Calculations on the reaction O-AlMeCl* + H2O → O-AlMe(OH)* + HCl (co-reactant's ligand exchange; following O-H* + AlMe2Cl → O-AlMeCl* + CH4; the grafted Al is bonded to one O and one OH of the surface) on (101) face of α-cristobalite (SiO2) bearing 4.9 single silanols (≡Si–OH) per square nanometre (A_cell = 1.63 nm²) with r2SCAN+rVV10 yield a computed gap of the thin slab with its surface states (before the step) of 5.51 eV and a computed gap of the thin slab with its surface states (after the step, with any gaseous product gone) of 5.53 eV.